## Sc₄Pt₂Al in R3̄m
DFT-r2SCAN results
DOS at EF with SOC: 0.67 per eV per atom
cohesion energy calculated with SO coupling: 5.22 eV/atom

## Mg₃Au₂Al in Immm
DFT-r2SCAN results
DOS at EF with SOC: 0.30 per eV per atom

## Sr₂MnPt₃Ga₄ in P4̄m2
DFT-r2SCAN results
DOS at EF with SOC: 0.52 per eV per atom

## TiPd₂Au₂ in P2₁/m
DFT-r2SCAN results
DOS at EF with SOC: 0.59 per eV per atom